Calculated properties

An O atom (neighbours Zn at 1.91 Å (which has 5 O), Zn at 2.03 Å (3 O), In at 2.09 Å (5 O), Zn at 2.36 Å (5 O); 2.6 Å from the defect) at interstitial H (charge -1; as H on metal; nearest metals Zn at 1.6 Å, In at 1.8 Å, Zn at 3.0 Å, Ga at 3.2 Å and In at 3.3 Å) in amorphous InGaZnO4 (cooled at 270 K/ps) was studied in HSE06 ΔSCF on r2SCAN geometries (remark: not checked against measurements; a learned potential made the glass; usually not the lowest form at this charge; includes a lasting rearrangement of the glass; without the cell's charged background, about 0.2 eV higher per unit of positive charge), where its XPS chemical shift ΔE$_b$ of the O 1s level relative to its mean in the defect-free film equals -1.23 eV.